Calculated properties

C9H5ClN2OS (P-1)
functional: r2SCAN+rVV10
mean Bader charge (C): 0.33 e
mean Bader charge (H): 0.13 e
mean Bader charge (O): -1.14 e
mean Bader charge (N): -1.27 e
mean Bader charge (S): 0.28 e
mean Bader charge (Cl): -0.25 e

HfGa<sub>2</sub>Al (I-4m2)
functional: DFT-r2SCAN
mean Bader charge (Hf): 1.17 e
mean Bader charge (Ga): -0.82 e
mean Bader charge (Al): 0.46 e

Ca<sub>2</sub>PdCu<sub>4</sub>Ge<sub>3</sub> (P-4m2)
functional: DFT-r2SCAN
mean Bader charge (Ca): 1.42 e
mean Bader charge (Pd): -0.56 e
mean Bader charge (Cu): -0.22 e
mean Bader charge (Ge): -0.47 e

AgPbPuO<sub>5</sub> (C2/c)
functional: r2SCAN+U
mean Bader charge (Ag): 0.74 e
mean Bader charge (Pb): 1.49 e
mean Bader charge (Pu): 2.73 e
mean Bader charge (O): -0.99 e

SrLa(BO<sub>3</sub>)<sub>2</sub> (C2/c)
functional: DFT-r2SCAN
mean Bader charge (Sr): 1.69 e
mean Bader charge (La): 2.27 e
mean Bader charge (B): 2.41 e
mean Bader charge (O): -1.46 e

Ce<sub>2</sub>Ir<sub>7</sub> (R-3m)
functional: DFT-r2SCAN
mean Bader charge (Ce): 1.63 e
mean Bader charge (Ir): -0.46 e

CaNiPtSi<sub>2</sub> (I-4m2)
functional: DFT-r2SCAN
mean Bader charge (Ca): 1.41 e
mean Bader charge (Ni): -0.28 e
mean Bader charge (Pt): -1.77 e
mean Bader charge (Si): 0.32 e

Zn3PAt3 (Pm)
functional: r2SCAN+rVV10
mean Bader charge (Zn): 0.65 e
mean Bader charge (P): -0.85 e
mean Bader charge (At): -0.37 e

LaYbOs<sub>2</sub>Si<sub>2</sub> (P4mm)
functional: DFT-r2SCAN
mean Bader charge (La): 1.33 e
mean Bader charge (Yb): 1.31 e
mean Bader charge (Os): -1.44 e
mean Bader charge (Si): 0.12 e

Rb<sub>3</sub>CuBr<sub>5</sub> (I422)
functional: r2SCAN+U+rVV10
mean Bader charge (Rb): 0.85 e
mean Bader charge (Cu): 0.79 e
mean Bader charge (Br): -0.67 e

C<sub>18</sub>H<sub>20</sub>B<sub>2</sub>F<sub>6</sub>MnN<sub>12</sub>Sb (P-1)
functional: r2SCAN+rVV10
mean Bader charge (F): -0.73 e

Ti2RuZn (P4/mmm)
functional: DFT-r2SCAN
mean Bader charge (Ti): 1.32 e
mean Bader charge (Ru): -1.64 e
mean Bader charge (Zn): -1.00 e